Relaxed structures from a DFT study of the aqueous oxidation of the Ge-Ge bond of GeH2(GeH3)-GeH3 (a cluster model of germanium) by H2O2; 4 further explicit waters, one-step oxidation

They can include metastable forms and fragments. Learned potentials proposed many of the starting structures.

The reactants' complex (3 Ge, 18 H and 6 O atoms, singlet), relaxed in B3LYP-D4 in a continuum of water:
27
pbc="F F F"
Ge 1.48 0.111 -3.105
Ge -0.645 0.656 -2.043
Ge -0.496 2.706 -0.736
O -0.384 1.042 2.878
O 0.461 -0.122 2.994
O -2.478 -0.015 1.504
O 1.008 -2.391 -0.174
O -0.879 -2.269 1.854
O 2.035 -0.055 0.848
H 2.651 0.287 -2.119
H 1.491 -1.347 -3.613
H 1.724 1.043 -4.311
H -1.729 0.827 -3.133
H -1.095 -0.513 -1.14
H 0.759 2.691 0.161
H -0.391 3.926 -1.676
H -1.732 2.898 0.167
H -1.166 0.701 2.362
H 1.078 -0.032 2.206
H -2.428 0.273 0.579
H -2.112 -0.927 1.501
H 0.544 -2.2 -1.004
H 0.293 -2.461 0.501
H -1.092 -3.02 2.429
H -0.398 -1.62 2.42
H 1.791 0.679 0.263
H 1.708 -0.869 0.387

The products' complex (3 Ge, 18 H and 6 O atoms, singlet), relaxed in B3LYP-D4 in a continuum of water:
27
pbc="F F F"
Ge 1.472 1.174 -2.721
Ge 0.747 -0.933 -1.737
Ge -2.487 -0.666 -1.55
O -0.531 1.734 0.646
O -0.813 -0.599 -0.823
O -0.741 -1.609 1.759
O 1.925 -1.181 2.405
O 2.083 1.324 1.308
O -1.767 0.645 2.911
H 0.256 1.886 -3.344
H 2.095 2.091 -1.652
H 2.518 0.91 -3.822
H 0.397 -2.012 -2.784
H 1.686 -1.502 -0.66
H -3.414 -0.351 -0.369
H -2.554 0.397 -2.658
H -2.686 -2.085 -2.106
H -1.015 1.495 1.469
H -0.649 0.94 0.074
H 0.211 -1.519 2.004
H -0.777 -1.306 0.822
H 2.045 -0.289 1.988
H 2.494 -1.775 1.893
H 2.562 1.334 0.465
H 1.14 1.515 1.058
H -2.734 0.613 2.868
H -1.463 -0.231 2.557
